bilayer α-In2Se3 with oppositely polarized layers (tetrahedral sides outward) in AbBcA BaCcB registry, sites labeled bottom to top, uppercase for anions, carriers induced equally by top and bottom gates, Fermi-Dirac occupations at 300 K, frozen geometry by rev-vdW-DF2 with spin-orbit coupling (remark: not checked against measurements; rough if the carriers fill a light pocket) => EF − E_VBM at a hole doping of 3×10¹³ cm⁻² 34 meV, EF − E_VBM at a hole doping of 1×10¹³ cm⁻² 61 meV, EF − E_VBM at a hole doping of 0.3×10¹³ cm⁻² 90 meV, EF relative to the CBM (ns = 0.3×10¹³ cm⁻²) 70 meV, EF relative to the CBM (ns = 1×10¹³ cm⁻²) 149 meV, EF relative to the CBM (ns = 3×10¹³ cm⁻²) 377 meV
anti-aligned HfS2 bilayer in the AbC AcB registry, sites labeled bottom to top, uppercase for anions, carriers induced equally by top and bottom gates, Fermi-Dirac occupations at 300 K, frozen geometry by rev-vdW-DF2 (remark: not checked against measurements; rough if the carriers fill a light pocket) => EF − E_VBM at a hole doping of 3×10¹³ cm⁻² -86 meV, EF − E_VBM at a hole doping of 1×10¹³ cm⁻² -24 meV, EF − E_VBM at a hole doping of 0.3×10¹³ cm⁻² 21 meV, EF relative to the CBM (ns = 0.3×10¹³ cm⁻²) -61 meV, EF relative to the CBM (ns = 1×10¹³ cm⁻²) -28 meV, EF relative to the CBM (ns = 3×10¹³ cm⁻²) 9 meV
R-type (parallel) bilayer InSe with the stacking sequence AbbA BccB, sites labeled bottom to top, uppercase for anions, carriers induced equally by top and bottom gates, Fermi-Dirac occupations at 300 K, frozen geometry by r²SCAN+rVV10 (remark: not checked against measurements; rough if the carriers fill a light pocket) => EF − E_VBM at a hole doping of 3×10¹³ cm⁻² 22 meV, EF − E_VBM at a hole doping of 1×10¹³ cm⁻² 56 meV, EF − E_VBM at a hole doping of 0.3×10¹³ cm⁻² 89 meV, EF relative to the CBM (ns = 0.3×10¹³ cm⁻²) 47 meV, EF relative to the CBM (ns = 1×10¹³ cm⁻²) 121 meV, EF relative to the CBM (ns = 3×10¹³ cm⁻²) 351 meV
untwisted double-layer MoSe2 with staggered AbA BcB stacking order, sites labeled bottom to top, uppercase for anions, carriers induced equally by top and bottom gates, Fermi-Dirac occupations at 300 K, frozen geometry by rev-vdW-DF2 with spin-orbit coupling (remark: not checked against measurements; rough if the carriers fill a light pocket) => EF − E_VBM at a hole doping of 3×10¹³ cm⁻² -43 meV, EF − E_VBM at a hole doping of 1×10¹³ cm⁻² 5 meV, EF − E_VBM at a hole doping of 0.3×10¹³ cm⁻² 42 meV, EF relative to the CBM (ns = 0.3×10¹³ cm⁻²) -62 meV, EF relative to the CBM (ns = 1×10¹³ cm⁻²) -29 meV, EF relative to the CBM (ns = 3×10¹³ cm⁻²) 6 meV
parallel-stacked bilayer H-MoTe2 (AbA BcB), sites labeled bottom to top, uppercase for anions, carriers induced equally by top and bottom gates, Fermi-Dirac occupations at 300 K, frozen geometry by LDA (remark: not checked against measurements; rough if the carriers fill a light pocket) => EF − E_VBM at a hole doping of 3×10¹³ cm⁻² 16 meV, EF − E_VBM at a hole doping of 1×10¹³ cm⁻² 50 meV, EF − E_VBM at a hole doping of 0.3×10¹³ cm⁻² 82 meV, EF relative to the CBM (ns = 0.3×10¹³ cm⁻²) -78 meV, EF relative to the CBM (ns = 1×10¹³ cm⁻²) -45 meV, EF relative to the CBM (ns = 3×10¹³ cm⁻²) -10 meV
4-layer stack of BN in Ab Bc Ca Ab stacking, sites labeled bottom to top, uppercase for anions, carriers induced equally by top and bottom gates, Fermi-Dirac occupations at 300 K, frozen geometry by LDA (remark: not checked against measurements; rough if the carriers fill a light pocket) => EF − E_VBM at a hole doping of 3×10¹³ cm⁻² -1 meV, EF − E_VBM at a hole doping of 1×10¹³ cm⁻² 26 meV, EF − E_VBM at a hole doping of 0.3×10¹³ cm⁻² 54 meV
AbA–BcB stacking of bilayer WSSe with its Se-W-S sheets in Se-to-Se contact, sites labeled bottom to top, uppercase for anions, carriers induced equally by top and bottom gates, Fermi-Dirac occupations at 300 K, frozen geometry by LDA (remark: not checked against measurements; rough if the carriers fill a light pocket) => EF − E_VBM at a hole doping of 3×10¹³ cm⁻² -48 meV, EF − E_VBM at a hole doping of 1×10¹³ cm⁻² 2 meV, EF − E_VBM at a hole doping of 0.3×10¹³ cm⁻² 40 meV, EF relative to the CBM (ns = 0.3×10¹³ cm⁻²) -69 meV, EF relative to the CBM (ns = 1×10¹³ cm⁻²) -36 meV, EF relative to the CBM (ns = 3×10¹³ cm⁻²) 0 meV
a parallel bilayer of WS2 on MoS2 in AbA CaC stacking, sites lettered from the bottom, anions in capitals, strained to a common lattice, doped by two symmetric gates, carriers at 300 K, atoms held fixed by LDA (remark: not checked against measurements; rough if the carriers fill a light pocket) => EF − E_VBM at a hole doping of 3×10¹³ cm⁻² -75 meV, EF − E_VBM at a hole doping of 1×10¹³ cm⁻² -12 meV, EF − E_VBM at a hole doping of 0.3×10¹³ cm⁻² 29 meV, EF relative to the CBM (ns = 0.3×10¹³ cm⁻²) -77 meV, EF relative to the CBM (ns = 1×10¹³ cm⁻²) -44 meV, EF relative to the CBM (ns = 3×10¹³ cm⁻²) -10 meV
3-layer MoS2 slab with the stacking sequence AbA BcB CaC, sites labeled bottom to top, uppercase for anions, carriers induced equally by top and bottom gates, Fermi-Dirac occupations at 300 K, frozen geometry by rev-vdW-DF2 (remark: not checked against measurements; rough if the carriers fill a light pocket) => EF − E_VBM at a hole doping of 3×10¹³ cm⁻² -82 meV, EF − E_VBM at a hole doping of 1×10¹³ cm⁻² -16 meV, EF − E_VBM at a hole doping of 0.3×10¹³ cm⁻² 26 meV, EF relative to the CBM (ns = 0.3×10¹³ cm⁻²) -77 meV, EF relative to the CBM (ns = 1×10¹³ cm⁻²) -44 meV, EF relative to the CBM (ns = 3×10¹³ cm⁻²) -11 meV
3-layer WS2 slab with the stacking sequence AbA BcB CaC, sites labeled bottom to top, uppercase for anions, carriers induced equally by top and bottom gates, Fermi-Dirac occupations at 300 K, frozen geometry by LDA (remark: not checked against measurements; rough if the carriers fill a light pocket) => EF − E_VBM at a hole doping of 3×10¹³ cm⁻² -99 meV, EF − E_VBM at a hole doping of 1×10¹³ cm⁻² -23 meV, EF − E_VBM at a hole doping of 0.3×10¹³ cm⁻² 20 meV, EF relative to the CBM (ns = 0.3×10¹³ cm⁻²) -73 meV, EF relative to the CBM (ns = 1×10¹³ cm⁻²) -39 meV, EF relative to the CBM (ns = 3×10¹³ cm⁻²) -4 meV